With PBEsol ΔSCF on r²SCAN+rVV10 geometries, we obtain for a C atom (in C8H11O2Si; bonded to H and 2 C; one of 5 alike) of reacted SiPh(OMe)3 (split into C8H11O2Si (on O) and CH3O (on Si)) on dried non-crystalline SiO2 with strained, surface-exposed Si and free OH at an areal density of 1.4 nm⁻² (surface coverage 0.69 nm⁻²) (remark: its lab check passed, but had no case like this; one small patch, and a learned potential made the glass; the surface is metastable, as it has a lower form; other products may be lower) a core-level C 1s binding energy (from the vacuum level of the adsorbate-free surface, calibrated to one measured line) of 289.60 eV.